Calculated properties

Mg<sub>5</sub>O<sub>4</sub>(OH)<sub>2</sub> (P-3m1) by HSE06 => calculated least direct gap 6.01 eV, calculated band gap with spin-orbit coupling 6.00 eV
TlPb<sub>2</sub>BrCl<sub>4</sub> (C2/m) by HSE06 => calculated least direct gap 3.70 eV, calculated band gap with spin-orbit coupling 3.12 eV, calculated least direct gap with spin-orbit coupling 3.16 eV
Rb<sub>2</sub>MgIBr<sub>3</sub> (Immm) by HSE06 => calculated least direct gap 4.80 eV, calculated band gap with spin-orbit coupling 4.31 eV, calculated least direct gap with spin-orbit coupling 4.59 eV
Cs<sub>3</sub>Ca<sub>2</sub>SnCl<sub>9</sub> (P-3m1) by r2SCAN+rVV10 => calculated least direct gap 4.27 eV, calculated band gap with spin-orbit coupling 3.95 eV
Na2PbHfTe4 (P2/m) by r2SCAN+rVV10 => calculated least direct gap 0.59 eV, calculated band gap with spin-orbit coupling 0.32 eV
LiSCN (Pnma) by HSE06 => calculated least direct gap 4.99 eV, calculated band gap with spin-orbit coupling 4.68 eV
NaOsO2F2 (P21/c) by HSE06 => calculated least direct gap 2.11 eV
Rb<sub>2</sub>K<sub>2</sub>OCl<sub>2</sub> (I4/mmm) by HSE06 => calculated least direct gap 2.13 eV, calculated band gap with spin-orbit coupling 2.13 eV
BaMnS2 (Pnma) by HSE06 => calculated least direct gap 2.82 eV
LiAsSeS (Pm) by HSE06 => calculated least direct gap 0.55 eV, calculated band gap with spin-orbit coupling 0.40 eV, calculated least direct gap with spin-orbit coupling 0.40 eV
AgCeCsS3 (Cmcm, orthorhombic) by HSE06 => calculated least direct gap 2.03 eV, calculated band gap with spin-orbit coupling 1.72 eV, calculated least direct gap with spin-orbit coupling 1.89 eV
Co(VO)<sub>2</sub>(PO<sub>4</sub>)<sub>2</sub>·4H<sub>2</sub>O (P-1) by r2SCAN+U => calculated least direct gap 2.40 eV